Calculated properties

With PET-OMat-S (machine-learned potential), we obtain for tetragonal CrGa2Ti2 (No. 127) a ΔEf of -0.24 eV per atom. With OFR2, we obtain for orthorhombic Ni4Si3V (No. 35) a ΔEf of -0.32 eV per atom. Calculations on monoclinic Ag2AsO4Y (No. 10) with r2SCAN yield a ΔEf of -1.43 eV per atom. With LDA, we obtain for monoclinic ClRuTe (No. 12) (remark: doubtful: it includes the strain energy of another functional's geometry) a ΔEf of -0.35 eV per atom. Calculations on trigonal Nb2S8TiV (No. 164) with r2SCAN (remark: doubtful: it includes the strain energy of another functional's geometry) yield a ΔEf of -1.23 eV per atom. With PBEsol+D3(BJ), we obtain for monoclinic C7H7NO2S4 (No. 14) (remark: doubtful: it includes the strain energy of another functional's geometry) a ΔEf of -0.23 eV per atom. Calculations on tetragonal CoCu3Ti4 (No. 107) with LDA (remark: doubtful: it includes the strain energy of another functional's geometry) yield a ΔEf of -0.14 eV per atom. With PET-MAD-S 1.6 (machine-learned potential), we obtain for tetragonal CaPo4Tl2 (No. 139) a ΔEf of -0.47 eV per atom. With r²SCAN+rVV10, we obtain for trigonal GeS2Te2Ti (No. 164) a ΔEf of -0.55 eV per atom. With LDA, we obtain for cubic Li2MgSn (No. 216) a ΔEf of -0.42 eV per atom. With PET-OMat-S (machine-learned potential), we obtain for tetragonal AlNi9Sn2 (No. 139) (I4/mmm ordered phase, 67% dissimilar pairs) a ΔEf of -0.25 eV per atom. With MACE-MPA-0 (machine-learned potential), we obtain for hexagonal B4SrTi (No. 191) a ΔEf of -0.48 eV per atom.